DFT results

Q: What does PBEsol give for Ti2CSn MAX phase in P63/mmc (+0.8% biaxial strain in the (0001) plane)?
A: The density of states within about 0.2 eV of the Fermi level is 0.453 states/eV per atom, the energy relative to the unstrained cell is 1.921 meV/atom and the mean in-plane stress, positive in tension is 2.553 GPa.

Q: What does PBEsol give for Al3Co2Ni2 in R-3m (under biaxial strain of +1.2% in the (0001) plane)?
A: The density of states within about 0.2 eV of the Fermi level is 1.032 states/eV per atom, the spin polarisation near the Fermi level is -48.00 %, the largest spin moment on one atom is 1.385 μB, the energy relative to the unstrained cell is 2.527 meV/atom and the mean in-plane stress, positive in tension is 3.287 GPa.

Q: What does PBEsol give for Co7Ir3 in P3m1 (at 10 GPa) (remark: doubtful: the cell isn't fully relaxed)?
A: The density of states within about 0.2 eV of the Fermi level is 1.081 states/eV per atom, the spin polarisation near the Fermi level is -15.12 % and the largest spin moment on one atom is 1.721 μB.

Task: estimate the PBEsol result for MoN3Zr2 in P-3m1 (under biaxial strain of +1% in the (0001) plane).
Answer: density of states within about 0.2 eV of the Fermi level 0.537 states/eV per atom, energy relative to the unstrained cell 2.188 meV/atom and mean in-plane stress, positive in tension 3.091 GPa

Q: What does r2SCAN give for NbO6RuSr2 in P4/mmm (ε_[110] = +2%, uniaxial)?
A: The density of states within about 0.2 eV of the Fermi level is 0.198 states/eV per atom, the spin polarisation near the Fermi level is -76.66 % and the largest spin moment on one atom is 0.934 μB.

Q: What does AM05 give for BaO3Ta in Pm-3m (constrained to the BaPaO3 lattice)?
A: The density of states within about 0.2 eV of the Fermi level is 0.338 states/eV per atom.

Task: estimate the PBE result for Ga2NP in P-6m2.
Answer: density of states within about 0.2 eV of the Fermi level 0.057 states/eV per atom

Task: estimate the PBE result for AlCo3 in P-6m2.
Answer: density of states within about 0.2 eV of the Fermi level 0.790 states/eV per atom, mean Fermi velocity 2.943 10⁵ m/s, spin polarisation near the Fermi level -38.50 %, largest spin moment on one atom 1.652 μB, Drude plasma energy (mean over directions) 4.915 eV and Drude plasma energy (in the basal plane) 5.111 eV

Q: What does PBE give for Cu2Ir in I4/mmm?
A: The density of states within about 0.2 eV of the Fermi level is 0.878 states/eV per atom and the mean Fermi velocity is 3.753 10⁵ m/s.

Task: estimate the PBEsol result for CrNbO4 in I-4m2 (+3% biaxial strain in the (001) plane, other dimensions held).
Answer: density of states within about 0.2 eV of the Fermi level 0.103 states/eV per atom, spin polarisation near the Fermi level 72.80 %, largest spin moment on one atom 2.383 μB, energy relative to the unstrained cell 29.62 meV/atom and mean in-plane stress, positive in tension 12.73 GPa

Q: What does PBE give for ordered Sr0.5Ca0.5AlO3 in P4/mmm (at 9 GPa)?
A: The density of states within about 0.2 eV of the Fermi level is 0.629 states/eV per atom.

Task: estimate the LDA (VWN) result for Sb in P63/mmc.
Answer: density of states within about 0.2 eV of the Fermi level 0.695 states/eV per atom and mean Fermi velocity 10.62 10⁵ m/s

Task: estimate the TPSS result for Al5AuCo2MnPt in Pm (constrained to the Al5Co2MnPtNi lattice).
Answer: density of states within about 0.2 eV of the Fermi level 0.448 states/eV per atom, spin polarisation near the Fermi level -1.48 % and largest spin moment on one atom 0.978 μB

Task: estimate the PBEsol result for CuFe5Pt2 in Cmmm.
Answer: density of states within about 0.2 eV of the Fermi level 0.836 states/eV per atom, spin polarisation near the Fermi level -57.25 % and largest spin moment on one atom 2.817 μB

Q: What does vdW-DF-C09 give for ordered Sr0.5Ca0.5RuO3 in Imm2 (ε_[100] = +1.5%, uniaxial)?
A: The density of states within about 0.2 eV of the Fermi level is 0.591 states/eV per atom, the spin polarisation near the Fermi level is -17.35 % and the largest spin moment on one atom is 1.163 μB.

Task: estimate the LDA result for HfRh3 in Pm-3m (-3.6% biaxial strain in the (001) plane, other dimensions held).
Answer: density of states within about 0.2 eV of the Fermi level 0.836 states/eV per atom and mean Fermi velocity 4.591 10⁵ m/s